DFT results

bare (111)-oriented iridium surface, intact adsorbed SiBr4, coverage 0.98 per nm² / r2SCAN on r2SCAN+rVV10 geometries (remark: at best metastable, as a reacted form is lower) / work function with the adsorbate: 5.37 eV